Task: estimate the rev-vdW-DF2 result for Ni(dmap)2 adsorbed on Ni/Si-terminated NiSi(111) precovered with 2.6 H per nm² (1.54 nm² cell, dmap: 1-dimethylamino-2-propoxide).
Answer: d_min(Ni–Si), adsorbate Ni to surface Si 2.15 Å, d_min(Ni_ads-Ni_surf) 2.66 Å, d_min(O–Si), adsorbate O to surface Si 1.68 Å, maximum C-C bond length within the adsorbate 1.54 Å, Ni–O bond distance in the adsorbate 2.18 Å and d_max(C-O) within the adsorbate 1.46 Å